monoclinic Yb₃NaK₂S₆ (space group C2/m) by TPSS (remark: 4f levels left out) → calculated E_gap 2.5 eV
hexagonal AlAgZr (space group P6̄2m) by HSE06 hybrid DFT → ΔHf -0.3 eV atom⁻¹